Formula & Symmetry & Case & Functional & Remark & Result \\
\hline
trigonal Cd2 Hg1 S3 & P3m1 & (11-20) slab, 6.2-Å-thick slab & SCAN & - & IP 5.99 eV \\
CsVP2S7 & C2 & neutral S vacancy (site 2 of 4), 33-atom cell & HSE06 & - & calculated maximum bandgap in the neighbourhood of the Fermi energy 2.219 eV; calculated energy separation between the highest filled and lowest empty states 2.219 eV; total magnetic moment per cell 6 μ_B; largest atomic spin magnetic moment 1.841 μ_B \\
orthorhombic Cd1 Li1 Rb1 S2 & F222 & - & r2SCAN & - & volume per atom 24.4 A^3/atom \\
orthorhombic Cu1 Ga1 O4 Si1 & I2_12_12_1 & neutral vacancy on the O sublattice (V_{O}) (next to 1 Ga and 1 Si), 28-atom cell, chemical potentials of the pure elements & SevenNet-0 (machine-learned potential) & doubtful: it relaxed to a cell whose proportions differ from the given one's by over 8% & E_f 3.91 eV \\